formula & functional & remark & result \\
\hline
Fe$_{0.56}$Co$_{0.25}$B$_{0.14}$Zr$_{0.05}$ glass & r2SCAN & a learned potential made the glass & specific mass 7.66 g/cm3 \\
silicon yttrium oxynitride glass (Si$_{0.62}$Y$_{0.38}$O$_{1.678}$N$_{0.088}$) & a learned potential & - & specific mass 3.478 g/cm3; number density of atoms 73.066 atoms/nm³; coordination number averaged over all cations 4.982 \\
amorphous Fe74B15W11 & r2SCAN & a learned potential made the glass & specific mass 9.23 g/cm3 \\
Te$_{0.58}$Se$_{0.22}$Ge$_{0.2}$ glass & r2SCAN+rVV10 & a learned potential made the glass & specific mass 5.17 g/cm3 \\
amorphous Ni50B33W17 & r2SCAN & a learned potential made the glass & specific mass 10.8 g/cm3 \\
amorphous Cu50Nb12.5Ni12.5Ti12.5Zr12.5 & r2SCAN & a learned potential made the glass & specific mass 7.86 g/cm3 \\
Co$_{0.67}$Ta$_{0.18}$Si$_{0.15}$ glass & r2SCAN & a learned potential made the glass; some cells are partly ordered & specific mass 10.5 g/cm3 \\
Se$_{0.63}$Ge$_{0.37}$ glass & r2SCAN+rVV10 & a learned potential made the glass & specific mass 4.33 g/cm3 \\
silicon zirconium oxynitride glass (Si$_{0.79}$Zr$_{0.21}$O$_{0.8}$N$_{0.8}$) & r2SCAN+rVV10 & a learned potential made the glass & gravimetric density 3.369 g/cm3; Young modulus 139.031 GPa; average number of nearest neighbors per cation 4.360; mean bond distance 1.814 Å; formation energy per atom (E$_{form}$) -2.057 eV per atom \\
Si$_{0.78}$K$_{0.22}$O$_{x}$ glass & r2SCAN+rVV10 & a learned potential made the glass & gravimetric density 2.245 g/cm3; Young modulus 45.000 GPa; average number of nearest neighbors per cation 4.514; mean bond distance 2.011 Å; formation energy per atom (E$_{form}$) -2.887 eV per atom \\
Se$_{0.46}$Sb$_{0.4}$Ge$_{0.14}$ glass & r2SCAN+rVV10 & a learned potential made the glass & gravimetric density 5.204 g/cm3; Young modulus 23.600 GPa; mean coordination number ⟨r⟩ 2.753; mean bond distance 2.633 Å; formation energy per atom (E$_{form}$) -0.106 eV per atom \\
S$_{0.409}$Te$_{0.201}$Ge$_{0.2}$Si$_{0.19}$ glass & a learned potential & - & specific mass 3.082 g/cm3; number density of atoms 31.649 atoms/nm³; average coordination 2.814 \\
Zr$_{0.53}$Ta$_{0.35}$Y$_{0.12}$O$_{2.12}$ glass & r2SCAN+rVV10 & a learned potential made the glass & gravimetric density 6.370 g/cm3; Young modulus 112.507 GPa; average number of nearest neighbors per cation 6.219; mean bond distance 2.100 Å; formation energy per atom (E$_{form}$) -3.451 eV per atom \\
Fe$_{0.56}$B$_{0.31}$Sc$_{0.13}$ glass & r2SCAN & a learned potential made the glass & specific mass 6.06 g/cm3 \\
amorphous Si51Mg28Y21 oxynitride with 28% N & a learned potential & - & specific mass 3.395 g/cm3; number density of atoms 80.117 atoms/nm³; coordination number averaged over all cations 4.784 \\
Te$_{0.52}$Ge$_{0.3}$In$_{0.18}$ glass & r2SCAN+rVV10 & a learned potential made the glass & specific mass 5.66 g/cm3 \\